Simulation summary

BeCo2Si (Fm-3m), neutral Be vacancy, 32-atom cell, from the pure elements by PBEsol -> formation energy 1.29 eV
antimony tritelluride (Sb2Te3) (Pnma), 2D form, layer number N = 1 by PBE+D3(BJ) -> electron affinity 4.01 eV